Computed values

NixMn1−xWO4 (x = 0.75) (No. 13), random-alloy phase by r2SCAN+U -> mixing enthalpy ΔH_mix 3.4 meV atom⁻¹, solid-solution interaction parameter W 0.110 eV per shared site, net spin magnetic moment per atom 0.00 μ_B/atom, crystal density 7.74 g/cm^3, deviation from Vegard's law, (V − V_Vegard)/V_Vegard -0.1 %
Bi4Te0.75Se2.25 (R-3m), random alloy by r2SCAN+rVV10 -> mixing enthalpy ΔH_mix 6.6 meV atom⁻¹, solid-solution interaction parameter W 0.082 eV per shared site, crystal density 8.28 g/cm^3, deviation from Vegard's law, (V − V_Vegard)/V_Vegard 0.6 %